Within mBEEF, Au_Rh in HfRhNi4 (F-43m) (1 out of 4) is found to have a density of states within about 0.4 eV of the Fermi energy of 0.954 states/eV per atom.
The (10-10) surface of ScPtNiGa (P6_3mc) (14.4 Å thin film) was studied in SevenNet-l3i5 (machine-learned potential), where its surface energy γ equals 1.68 J m⁻².
S_O (4-fold site) in Mg2PdO4 (Cmmm) (3.12% S doping) was studied in r2SCAN meta-GGA, where its theoretical largest gap near EF equals 1.685 eV and its theoretical energy separation between the highest filled and lowest empty states equals 1.685 eV.
A neutral Sn-on-Ge antisite (site 3 of 3) in SnGe3S2Se2 (R3m) (32-atom cell, from the pure elements) was studied in DFT (PBEsol), where its formation enthalpy equals -0.25 eV.
SrMo8C9 (Cc) (middle impurity pair) was studied in PET-MAD-S 1.6 (machine-learned potential) (remark: doubtful: the cell, or its vacuum, may be too small for this result), where its energy of the pair relative to the two isolated defects equals 0.978 eV.
The (1 0 0) surface of Sc2Ag3Ga2 (Cmmm) (10.3 Å thin film) was studied in r2SCAN+D3(BJ)-ATM, where its density of states within about 0.2 eV of the Fermi energy equals 0.566 states/eV per atom.
Within HSE06 hybrid DFT, the (1 0 0) surface of Sc2CoSi2 (P4/mbm) (6.1 Å thin film) is found to have a theoretical Eg of 0.00 eV.
Rh_Cu in chalcopyrite copper gallium sulfide (1 out of 8) was studied in r2SCAN meta-GGA, where its lattice parameter a equals 5.350 Å, its c equals 10.47 Å, its average distance from the dopant site to its 4 nearest neighbors equals 2.350 Å and its change in cell volume per atom equals 0.795 %.
Sb_Te (site 3 of 7) in HgZn7SeTe7 (Pm) (1 out of 14) was studied in SevenNet-0 (machine-learned potential), where its substitutional energy equals 0.72 eV.
Within HSE12s, Ca5GaGe2 (I4/mcm) is found to have a density of states within about 0.4 eV of the Fermi energy of 0.512 states/eV per atom.
The (11-20) surface of V4ZnC2S (P-6m2) (4.5 Å thin film) was studied in r2SCAN+D3(BJ)-ATM, where its vacuum work function equals 4.40 eV.
Within SevenNet-l3i5 (machine-learned potential), Ga_V in VSnS2Se2 (P-3m1) (1 out of 4) (remark: doubtful: it includes the strain energy of another functional's geometry) is found to have a substitutional energy of 0.75 eV.